Simulation summary

crystal & case & theory & remark & O 1s binding energy shift without final-state effects, relative to the O average in the defect-free film [eV] & O 1s BE shift (initial state only, same atom, defective minus pristine) [eV] \\
\hline
low-density amorphous InGaZnO$_4$ (5.24 g/cm³) & O atom (bonded to 3 In; 3.07 Å from the defect) at an O vacancy holding two H (charge 0; as two H on metals; the missing O was bonded to 2 Ga and 1 Zn; nearest metals Ga at 1.7 Å, Ga at 1.9 Å, Zn at 3.4 Å, In at 3.9 Å and Ga at 4.1 Å) & r2SCAN & not checked against measurements; a learned potential made the glass; with the core hole its sign may differ & -0.14 & -0.19 \\